Computed values

With PBEsol on HSE06 geometries, we obtain for substitutional F on the O site neighboring substitutional Ti on the Hf site in monoclinic hafnia (P2_1/c) (charge -1, spin 1, on the O site with 3 Hf at a mean 2.08 Å, about C1 symmetry, nucleus: O with 3 Hf at 2.10 to 2.19 Å and 1 Ti at 2.23 Å, 2.23 Å from the atom with the most spin) (remark: the sign means little, as η is near 1) a quadrupole coupling eQVzz/h of ¹⁷O of 0.33 MHz.

Calculations on the reaction Ir(MeCp)(cod)* + O* → Ir(cod)* + cyclo[C(CH3)CH(O)CHCHCH]* on Ir(100) (cod: 1,5-cyclooctadiene) with RPBE//rev-vdW-DF2 (remark: the path may rise further; only an estimate, as no saddle converged) yield an activation barrier from the separately adsorbed reactants of 0.10 eV.

Calculations on the recoil ejection of GeCl3 from the surface of initially clean Ge(100)-p(2×2) (asymmetric dimers) with 9.4 Cl/nm² added (kick along the outward normal to the group GeCl3 as a whole, which has 1 Ge-Ge bond to the surface and whose Ge lies 1.39 Å below the highest atom, 1.28 nm² cell at 0 K, one trajectory after a recoil of 2.729 eV) with r2SCAN molecular dynamics (remark: may be off, as the trajectory didn't conserve energy well) yield a magnetic moment within the GeCl3's atomic spheres (at 34.08 fs) of 0.00 μB, a magnetic moment within the GeCl3's atomic spheres (at 69.81 fs) of 0.00 μB, a magnetic moment within the GeCl3's atomic spheres (at 114.46 fs) of 0.00 μB, a magnetic moment within the GeCl3's atomic spheres (at 185.91 fs) of 0.50 μB and a magnetic moment within the GeCl3's atomic spheres (at 315.41 fs) of 0.65 μB.

Calculations on substitutional F on the O site neighboring substitutional Si on the Y site in bixbyite yttria (charge +2, on the Y site with 6 O at 2.25 to 2.33 Å, atom: F with 3 Y at 2.25 to 2.30 Å and 3 O at 2.75 to 2.81 Å, part of the defect) with r2SCAN yield a Bader charge of F (ground state) of -0.84 e.

Calculations on an F atom (bonded to C, and to Mo of the surface; one of 2 alike) of intact adsorbed CF2 on bare Mo(110) slab (coverage 0.89 per nm²) with PBEsol ΔSCF on r2SCAN+rVV10 geometries (remark: its lab check passed, but had no case like this; at best metastable, as a reacted form is lower) yield a core-level F 1s binding energy (from the Fermi level, calibrated to one measured line) of 686.10 eV.

Calculations on an N atom (in C16H41HfN4; bonded to H, 2 C and Hf; donating an H bond to O) of reacted Hf(NEt2)4 (turned into C16H41HfN4 (with H from the slab, on O)) on hydroxylated monoclinic ZrO2(-111), with 4.5 bridging OH per nm² (coverage 0.56 per nm²) with PBEsol ΔSCF on r2SCAN+rVV10 geometries (remark: not checked against measurements; other products may be lower) yield a core-level N 1s binding-energy shift (relative to N bonded to 2 C and Hf in gaseous Hf(NEt2)4) of 1.34 eV.

With r2SCAN+rVV10, we obtain for the band of the symmetric B-O stretch of OH bonded to B (mixed with the Si-O stretch of O bonded to B and Si; motion of the slab's own bonds; one mode per cell) at the reacting site before the step B-O-H* + HfCl4 → B-O-HfCl3* + HCl (earlier: BCl3 binds at O-H and loses Cl as HCl, then H2O replaces the grafted group's Cl with OH, releasing HCl (twice)) on α-cristobalite SiO2(101) with 4.9 single silanols per nm² (1.6 nm² cell) (remark: less sure, as it couples to atoms that were held) a share of the named motion in the band of 29 %.

With PBEsol ΔSCF on r2SCAN+rVV10 geometries, we obtain for a Mo atom (bonded to 4 N) of intact adsorbed Mo(NtBu)2(NMe2)2 on bare Cu(111) slab (coverage 0.67 per nm²) (remark: its lab check passed, but had no case like this; its calibration, in a metal, may not carry over; less sure for a transition metal in a compound) a core-level Mo 3d5/2 binding energy (from the Fermi level, calibrated to one measured line) of 229.61 eV.

Calculations on the etch step (*NH)(*O)SiF2 + HF(g) → (*NH)SiF3 + *OH (HF breaking the Si-O back bond; once the site has reacted with 1 HF) on a-Si2N2O with coverages of 1.7 nm⁻² for NH2, 3.4 nm⁻² for OH and 3.4 nm⁻² for NH (at the Si that starts bonded to F at 1.58, F at 1.60, O at 1.62 and N at 1.68 Å, whose 1.62 Å bond breaks, 1.18 nm² cell) with r2SCAN+rVV10 (remark: its edge-sharing tetrahedra may be unusually reactive; one patch of a glass that a learned potential made; one site of one small amorphous model; the surface is metastable, as it has a lower form) yield a calculated gap of the thin slab with its surface states (with the products adsorbed) of 4.46 eV.

With r2SCAN ΔSCF, we obtain for the O atom (of those within 4 Å) whose 1s level changes most at an O vacancy (charge 0) in low-density amorphous InGaZnO4 (5.24 g/cm³) (remark: not checked against measurements; a learned potential made the glass; some sites aren't minima in HSE06; some sites include a lasting rearrangement of the glass) a core-level O 1s binding-energy shift (relative to its element's mean in the defect-free film, mean over 33 sites) of 0.06 eV, a core-level O 1s binding-energy shift (relative to its element's mean in the defect-free film, lowest of 33 sites) of -0.76 eV, a core-level O 1s binding-energy shift (relative to its element's mean in the defect-free film, highest of 33 sites) of 0.91 eV and a scatter (1σ) of the core-level O 1s binding-energy shift (over 33 sites) of 0.44 eV.

Calculations on substitutional Ga on the Mg site neighboring substitutional Ti on the Mg site in magnesium oxide (in its lowest form at each charge) with r2SCAN (remark: the pair may not be bound; not checked against measurements) yield a transition level above valence band (+2/+1) of 3.81 eV, a pressure coefficient of the transition level's height above the valence band (+2/+1) of 0 meV/GPa and a pressure coefficient of the transition level's depth below the conduction band (+2/+1) of 61 meV/GPa.

With r2SCAN on HSE06 geometries, we obtain for Mg at a substitutional site neighboring O at a substitutional site in carbon (Fd-3m) (charge 0, spin 1, about Cs symmetry, nucleus: Mg with 1 O at 1.73 Å and 10 C at 1.83 to 2.59 Å, part of the defect, 2.43 Å from the atom with the most spin) (remark: the ground state is unsure; the isotropic part lacks core polarization) an isotropic ²⁵Mg hyperfine coupling a of 2.37 MHz and an axial ²⁵Mg hyperfine coupling b (A∥ = a + 2b) of -2.22 MHz.

With DD-r2SCAN, we obtain for a vacant C site neighboring interstitial H in 4H-silicon carbide (on the hexagonal site of C, net spin 1 μB at charge +2 and 0 μB at charge +1, in a metastable form at charge +1) (remark: one charge is never the lowest (negative U)) a mass-weighted displacement ΔQ between the charge states (+2/+1) of 1.76 amu^½ Å and a largest displacement of an atom between the charge states (+2/+1) of 0.18 Å.

Calculations on a free-standing (10-10) nanofilm (thickness 0.78 nm) of tantalum disilicide (P6_222) (11 atomic layers, both faces Si-terminated and cut 0.66 Å above the next Si layer, 300 K, current along [1-210]) with r2SCAN (remark: not checked against measurements) yield a ballistic conductance per width of 2.61 G₀/nm, a ballistic conductance per cross-sectional area of 0.259 ×10¹⁵ S/m², a ratio to the bulk's ballistic conductance per area of 0.694 and a ratio to the bulk's conductivity (at the same constant relaxation time) of 0.414.

Calculations on a surface N atom (bonded to 3 Al, and to Al of the adsorbate; 1.7 Å below the adsorbate-free surface's top heavy atom) beside the adsorbed product of the step N-AlEt2* + N2H4 → N-AlEt(NHNH2)* + C2H6 (earlier: AlEt3 monomer binds at N-H and loses Et as C2H6) on AlN(10-10), with one NH2 on each top Al and one H on each top N (coverage 1.08 per nm²) with PBEsol ΔSCF on r2SCAN+rVV10 geometries (remark: its lab check passed, but had no case like this; the product may have lower forms) yield a core-level N 1s binding energy (from the vacuum level of the adsorbate-free surface, calibrated to one measured line) of 400.99 eV and a core-level N 1s binding-energy shift (relative to the substrate's own line) of 0.05 eV.

With HSE06, we obtain for interstitial W in ordered GeSe0.75S0.25 (P-1) (an ordered alloy) (remark: a lower state may be missing; a charge may not be stable; unreliable, as a larger cell changes the relaxation energy greatly; this method missed its lab check on levels) a relaxation energy (electron capture at charge +1) of 0.24 eV and a mean phonon energy (electron capture at charge +1) of 30 meV.

With LAK on r2SCAN geometries, we obtain for an O atom (bonded to 2 In and 1 Ga at 1.82 to 2.06 Å) in non-crystalline In-Ga oxide of metal composition In:Ga = 2:1 (defect-free, quenched sample 7) (remark: such values missed their lab check; a learned potential made the glass) a quadrupole coupling C_Q of ¹⁷O of 4.50 MHz.

Calculations on gaseous ReOCl (name: chlorooxorhenium) with G0W0@ωB97X-D3(BJ)//ωB97X-D3(BJ) (remark: not checked against measurements) yield a binding energy of occupied level 1 (counted from the highest, with levels of like energy grouped) of 8.4 eV, a binding energy of occupied level 2 (counted from the highest, with levels of like energy grouped) of 9.2 eV, a binding energy of occupied level 3 (counted from the highest, with levels of like energy grouped) of 9.7 eV, a binding energy of occupied level 4 (counted from the highest, with levels of like energy grouped) of 10.0 eV, a binding energy of occupied level 5 (counted from the highest, with levels of like energy grouped) of 12.6 eV and a binding energy of occupied level 6 (counted from the highest, with levels of like energy grouped) of 12.7 eV.

With a mean-field microkinetic model on RPBE//rev-vdW-DF2 (worse than guessing on published processes), we obtain for thermal ALD of NiSi2 on Si-terminated NiSi2(111) using NiCl2, Si2Cl6 and H2 in sequence (doses: 10 Pa for 2 s then 100 Pa for 10 s then 100 Pa for 10 s, with 5 s purges) (remark: this model missed its lab check; growth may be false or begin too cold, as the functionals may put it too far downhill; growth from the precursor alone may be false; some by-products' volatility is assumed; saturation is unsure, as dense layers rebuild the surface; no growth of NiSi2; not yet steady) a net Ni growth per cycle (300 °C) of 0.00 atoms/nm² and a net Si growth per cycle (300 °C) of 0.00 atoms/nm².

Calculations on a gain peak (mostly the antisymmetric C-H stretch of CH3 bonded to N) in the infrared difference spectrum (after less before, reacting groups only, field normal to the surface, 20 cm-1 line width) of the step NMe2* → MeN=CH2* + H* (earlier: NMe2 is adsorbed alone) on bare ruthenium (0001) substrate (1.0 nm² cell) with r2SCAN+rVV10 (remark: such values missed their lab check in r2SCAN+rVV10; the product may have lower forms) yield a harmonic wavenumber of 3016 cm-1.

Calculations on Rh(CH2CHCH2)(CO)2 adsorbed on Rh(100) with detailed balance with unit sticking on RPBE//rev-vdW-DF2 (remark: the same calculation in rev-vdW-DF2 missed its lab check on binding energies) yield a log10 of the desorption rate constant in s⁻¹ (200 °C) of 0.5, a log10 of the desorption rate constant in s⁻¹ (300 °C) of 3.7 and a log10 of the desorption rate constant in s⁻¹ (400 °C) of 5.9.

Calculations on an O atom (in C2HCoO2; bonded to C; one of 2 alike) of the adsorbed product of the step Si-H* + CoCp(CO)2 → Si-Co(CO)2* + CpH on silicon (100) surface in the 2×1 reconstruction with one hydrogen atom bonded to each dimer atom (coverage 0.85 per nm²) with r2SCAN on r2SCAN+rVV10 geometries (remark: the product may have lower forms) yield a Bader charge of O (ground state) of -1.16 e, a Bader charge of O (with the core hole, counting its charge) of -0.69 e and an adsorbate's gain of Bader electrons with the core hole (which overstates the charge transfer) of 0.53.

Calculations on a Ga atom (neighbours O at 1.90, 1.91, 1.92, 1.98, 2.18 and 2.28 Å; nearest metal In at 2.93 Å; 2.86 Å from the defect) at interstitial H (charge +1; as a hydroxyl; nearest metals Ga at 2.4 Å, Ga at 2.5 Å, In at 2.7 Å, Ga at 2.9 Å and Ga at 3.0 Å) in amorphous indium gallium zinc oxide with an atomic ratio of In:Ga:Zn = 2:3:1 with HSE06 ΔSCF on r2SCAN geometries (remark: not checked against measurements; a learned potential made the glass; without the cell's charged background, about 0.2 eV higher per unit of positive charge) yield a core-level Ga 2p binding-energy shift (relative to its element's mean in the defect-free film) of 0.25 eV.

With DD-PBE0 on HSE06 geometries, we obtain for substitutional Co on the Al site in α-aluminum oxide (charge -1, spin 3/2, about C3 symmetry, nucleus: Al with 6 O at 1.81 to 1.98 Å, 3.57 Å from the atom with the most spin, mean of 3 alike) a quadrupole coupling eQVzz/h of ²⁷Al of -3.85 MHz and a net spin on the atom (in its Voronoi cell) of 0.001 electrons.

With rev-vdW-DF2, we obtain for CH3N(CH3)CH2CHN(CH3)CH3(ads) on NiAl(100) with Al termination a shortest bond from adsorbate N to surface Al of 2.12 Å, a shortest bond from adsorbate C to surface Al of 2.16 Å, a longest C-N bond length within the adsorbate of 1.55 Å and a C-C bond length within the adsorbate of 1.53 Å.

With optB88-vdW//rev-vdW-DF2, we obtain for Al(CH3)ClI(ads) → Al(CH3)Cl(ads) + I(ads) on Al/Cu-terminated θ-CuAl2(101) (remark: this method puts whole depositions too far uphill) a reaction energy (each species adsorbed separately) of -0.07 eV.

With r2SCAN-D4/SMD//B3LYP-D4, we obtain for the aqueous cleavage of the In-P bond of In(OH)2(H2O)-PH2 (a cluster model of InP) by acid hydrolysis with H3O⁺ (4 further explicit waters, etchant at 1 mol/L, hydrolysis) (remark: this method missed its lab check; the change with temperature is unreliable; the metal has fewer neighbors than in many solids, so may react far more easily than its film; the metal may hold too few waters; ωB97M-V's barriers on metals are below measured ones) a log10 of the Eyring rate per bond in s⁻¹ (80 °C, 1 mol/L of etchant) of 1.0 and a log10 of the Eyring rate per bond in s⁻¹ (160 °C, 1 mol/L of etchant) of 3.1.

With HSE06 on r2SCAN+rVV10 geometries, we obtain for a free-standing (011) film of 6 cation layers cut from polar orthorhombic (Pca21) Hf0.5Zr0.5O2 (polar axis c, Hf and Zr in alternate planes, with 1 × (F⁻ added on the positive face and O replaced by F on the negative face) per 37 Å² cell) (remark: not checked against measurements; the bare film is only metastable) an energy change from the bare film (per pair of charges put on the faces, taking up HF and giving off H2O, negative if favorable) of -4.004 eV and a change in ionisation energy from the bare film (from the bulk band edge, mean of both faces) of 0.73 eV.

With HSE06, we obtain for substitutional Co on the Ti site in anatase (titanium dioxide) (net spin 3 μB at charge 0 and 4 μB at charge -1, in a metastable form at charge 0) (remark: the same atoms are lower as another defect; a lower electronic state was found; the host also self-traps holes; such energies were too low in their lab check) a vertical photoionization energy (hole release from charge 0) of 2.02 eV.

Calculations on an O atom (of a hydroxyl; neighbours In at 2.19 Å (which has 6 O), In at 2.32 Å (6 O), In at 2.43 Å (7 O); H at 0.976 Å; 0.98 Å from the defect) at interstitial H (charge +1; as a hydroxyl; nearest metals In at 2.4 Å, In at 2.7 Å, In at 2.7 Å, In at 2.8 Å and In at 2.8 Å) in amorphous In2O3 with r2SCAN with a full core hole (remark: such values missed their lab check; a learned potential made the glass) yield a shift of the onset of the O K-edge absorption (relative to the same atom without the defect) of 1.99 eV and a shift of the centroid of the O K-edge absorption (relative to the same atom without the defect) of 1.12 eV.

With LAK on r2SCAN geometries, we obtain for an O atom (bonded to 1 In and 2 Ga; 2.54 Å from the defect) at an O vacancy (charge +2; the missing O was bonded to 2 Ga and 1 Zn; nearest metals Ga at 2.1 Å, Ga at 2.4 Å, Ga at 2.8 Å, Ga at 3.0 Å and Zn at 3.2 Å) in amorphous indium gallium zinc oxide with an atomic ratio of In:Ga:Zn = 1:4:1 (remark: such values missed their lab check; a learned potential made the glass) a quadrupole coupling C_Q of ¹⁷O of 5.75 MHz.

Calculations on the encounter complex for gas-phase conversion of CoCl2 and Zn(C2H5)2 into Co(C2H5)Cl and Zn(C2H5)Cl by ligand exchange (quartet) with ωB97M-V//ωB97X-D3(BJ) (remark: not checked against measurements) yield an enthalpy at 298 K relative to the separated reactants of -41.9 kJ/mol.